{"formula": "Ba2Cu2O3", "sg": "C2/m, no. 12", "case": "N(O)", "xc": "the study of a defect (r2SCAN, against HSE06's band edges)", "defect's classical barrier to capture [eV]": 1.68, "peak energy of the acceptor's emission [eV]": 1.75, "defect's formation energy in mid-gap, under the growth that favours it [eV]": 2.64}